r2SCAN meta-GGA gives PdGaAl (No. 216) (remark: without LO-TO splitting) a maximum zone-center phonon frequency (no LO-TO splitting) of 249 cm^-1.
PET-OMat-S (machine-learned potential) predicts that PdNi₂Al (No. 123) (uniaxial ε_[001] = -1.5%, ε⊥ = 0) (remark: without LO-TO splitting) has a maximum zone-center phonon frequency (no LO-TO splitting) of 311 cm^-1.